{"compound": "near-interfacial nitrogen vacancy in the SiO2/GaN(1-100) system", "system": "0.5 Å deep in GaN from interface 1, site coordinated by 3 Ga and 1 Si", "method": "HISS", "remark": "one site in one model; one charge is only metastable; the same calculation in HSE06 missed its lab check", "E(-1/-2) − E_V, with E_V of GaN [eV]": 4.65, "E(-2/-3) − E_V, with E_V of GaN [eV]": 5.30}
{"compound": "Al vacancy near the pseudomorphic Al0.25Ga0.75N/GaN(0001) interface", "system": "in Al0.25Ga0.75N, 6.1 Å from interface 2 (GaN (000-1), N face, against Al0.25Ga0.75N), 4 N neighbours", "method": "r2SCAN meta-GGA", "remark": "one site in one model; one charge is only metastable; a broken-symmetry spin state; the same calculation in HSE06 missed its lab check", "E(+1/0) − E_V, with E_V of GaN [eV]": -0.03}
{"compound": "Zn on Ga's site near the interface of Si3N4 on the polar faces of GaN", "system": "3.5 Å into the GaN from interface 1, the Ga face, (0001), of GaN against Si3N4", "method": "HSE06 hybrid DFT", "remark": "one site in one model; this method missed its lab check", "E(0/-1) − E_V, with E_V of GaN [eV]": 0.54}
{"compound": "V_Ga near the Al2O3/GaN(0001) interface", "system": "d = 0.8 Å into GaN, interface 1: Ga-polar GaN(0001)/Al2O3", "method": "r2SCAN meta-GGA", "remark": "one site in one model; one charge is only metastable; the defect moves or rebonds away from this site; includes a wider rearrangement of the stack; the same calculation in HSE06 missed its lab check", "E(+4/+3) − E_V, with E_V of GaN [eV]": -0.35}